formula, system, functional, remark, result
"adsorbed NO on alpha-quartz SiO₂(0001), 9.7 geminal SiOH/nm²", "adsorbed as the whole molecule, 0.70 per square nanometre", rev-vdW-DF2//r2SCAN+rVV10, the same calculation in r2SCAN+rVV10 missed its lab check, adsorption energy (negative if bound) -0.13 eV
"atomic O adsorbed on fluorinated α-Al2O3(0001), with 5.1 terminal F and 5.1 bridging F per nm²", coverage of 0.73 nm⁻², HSE06-D3//r2SCAN+rVV10, not checked against measurements; a bond of the surface opens, adsorption energy (negative if bound) -1.12 eV; adsorption energy using one-half the total energy of free O₂ as the zero 1.59 eV
"aniline adsorbed on Si(100)-(2×1), with one H on each dimer atom", "adsorbed as the whole molecule, 0.85 per square nanometre", rev-vdW-DF2//r2SCAN+rVV10, not checked against measurements, adsorption energy (negative if bound) -0.37 eV